Computed values

Ba<sub>2</sub>Nd<sub>2</sub>Cu<sub>2</sub>Ti<sub>2</sub>O<sub>11</sub> in P4/mmm, #123 by r2SCAN+U -> average Bader charge of Ba 1.58 e, average Bader charge of Nd 2.22 e, average Bader charge of Cu 1.10 e, average Bader charge of Ti 2.37 e, average Bader charge of O -1.32 e
Sb<sub>7</sub>O<sub>5</sub>F<sub>11</sub> in C2, #5 by r2SCAN meta-GGA -> average Bader charge of Sb 2.13 e, average Bader charge of O -1.29 e, average Bader charge of F -0.77 e